InHF2⁻(g) → InF2(g) + H⁻(g)
functional: ωB97M-V//ωB97X-D3(BJ)
remark: not checked against measurements
fragmentation energy at 0 K: 3.68 eV

gas-phase dissociation HfCl3(Me-amd)⁺ → HfCl2(Me-amd) + Cl⁺, Me-amd: N,N'-dimethylacetamidinato
functional: ωB97M-V//ωB97X-D3(BJ)
remark: not checked against measurements
fragmentation energy at 0 K: 9.93 eV

gas-phase dissociation Sn(acac)2⁻ → Sn(acac)⁻ + acac, acac: acetylacetonato
functional: ωB97M-V//ωB97X-D3(BJ)
remark: not checked against measurements; a ground state's spin is unsure
fragmentation energy at 0 K: 3.55 eV

the gas-phase dissociation GeH3(NiPr2)⁺ → GeH3 + NiPr2⁺ (rearranged)
functional: ωB97M-V//ωB97X-D3(BJ)
remark: not checked against measurements
fragmentation energy at 0 K: 0.67 eV

gas-phase dissociation CF3CH=CF2⁺ → CF2=CH + CF3⁺, parent molecule: 1,1,3,3,3-pentafluoropropene
functional: ωB97M-V//ωB97X-D3(BJ)
remark: not checked against measurements
fragmentation energy at 0 K: 3.17 eV

BaH2⁻(g) → BaH(g) + H⁻(g)
functional: ωB97M-V//ωB97X-D3(BJ)
remark: not checked against measurements
fragmentation energy at 0 K: 2.28 eV

gas-phase dissociation Ta(NtBu)(NMe2)3⁺ → Ta(NMe2)3⁺ + NtBu
functional: ωB97M-V//ωB97X-D3(BJ)
remark: not checked against measurements
fragmentation energy at 0 K: 4.03 eV

gas-phase dissociation MoO2Cl2(NMe3)⁺ (in loosely held pieces) → MoOCl2(NMe3) + O⁺
functional: ωB97M-V//ωB97X-D3(BJ)
remark: not checked against measurements; a ground state's spin is unsure
fragmentation energy at 0 K: 10.79 eV

loss of H⁺ from gas-phase SiH3(NCO)⁺ leaving neutral SiH2(NCO)
functional: ωB97M-V//ωB97X-D3(BJ)
remark: not checked against measurements
fragmentation energy at 0 K: 6.61 eV

gas-phase dissociation ZnEt2(NHMe2)⁻ (in loosely held pieces) → ZnEt(NHMe2) + C2H5⁻
functional: ωB97M-V//ωB97X-D3(BJ)
remark: not checked against measurements; the ion is at best metastable; a dipole-bound anion wouldn't show in this basis
fragmentation energy at 0 K: 2.46 eV

gas-phase dissociation Al(OAc)3⁺ (rearranged) → Al(OAc)2⁺ + OAc
functional: ωB97M-V//ωB97X-D3(BJ)
remark: not checked against measurements
fragmentation energy at 0 K: 1.83 eV

the gas-phase dissociation SbH2(NEtMe)⁻ → SbH2⁻ + NEtMe
functional: ωB97M-V//ωB97X-D3(BJ)
remark: not checked against measurements; the ion is at best metastable
fragmentation energy at 0 K: 0.41 eV

InCl2(NH3)⁻(g) → InCl(NH3)(g) + Cl⁻(g)
functional: ωB97M-V//ωB97X-D3(BJ)
remark: not checked against measurements
fragmentation energy at 0 K: 1.45 eV

loss of Cl⁺ from gas-phase NiCl2(AsH3)⁺ leaving neutral NiCl(AsH3)
functional: ωB97M-V//ωB97X-D3(BJ)
remark: not checked against measurements; the double hybrid and the other functionals disagree
fragmentation energy at 0 K: 6.65 eV

gas-phase dissociation Ta(NtBu)(NH2)3⁻ → Ta(NtBu)(NH2)2⁻ + NH2
functional: ωB97M-V//ωB97X-D3(BJ)
remark: not checked against measurements; the ion is at best metastable
fragmentation energy at 0 K: 3.56 eV

gas-phase cleavage of the parent ion BH2I⁺ into the fragment ion BHI⁺ and atomic H
functional: ωB97M-V//ωB97X-D3(BJ)
remark: not checked against measurements
fragmentation energy at 0 K: 1.92 eV